Simulation summary

When δ′-NbN in P63/mmc (started as P63/mmc (form 2)) is calculated with PBEsol (remark: doubtful: it includes the strain energy of another functional's geometry), the ΔE relative to P63/mmc (form 1) is -180.0 meV atom⁻¹.